DFT results

## (201) tetragonal Ba$_3$Sc$_2$Te$_2$O$_{12}$ surface (#132)
r²SCAN results
specific surface energy: 1.2 J/m^2

## trigonal HgAs$_2$O$_6$ (#162)
r²SCAN results
bulk modulus K: 146 GPa

## orthorhombic Cd$_2$BeO$_3$ (#63)
HSE results
calculated band-gap energy: 1.8 eV

## arsenolite (As$_4$O$_6$) (#227)
r²SCAN results
E$_f$: -1.3 eV per atom
observed: formation enthalpy = -657.06 kJ/mol for As2O3 (arsenolite, 298 K, electrochemical potential and calorimetry)